crystal  space group  system  functional  remark  isotropic component of the ¹H hyperfine tensor [MHz]  electron–nuclear dipolar coupling A_dip of ¹H (A∥ = A_iso + 2A_dip) [MHz]  N↑ − N↓ in the atom's Voronoi cell [electrons]
alpha-alumina  -  interstitial H, charge 0, spin 1/2, about S6 symmetry, nucleus: H with 2 Al at 1.93 Å and 6 O at 2.03 Å, part of the defect and with the most spin  PBEsol on HSE06 geometries  this charge is never the stable one  1278  8.18  0.611
alpha-quartz GeO2  P3121  interstitial H, charge 0, spin 1/2, about C1 symmetry, nucleus: H with 1 O at 0.98 Å, part of the defect, 2.82 Å from the atom with the most spin  r2SCAN on HSE06 geometries  this charge is never the stable one  21.7  4.92  0.017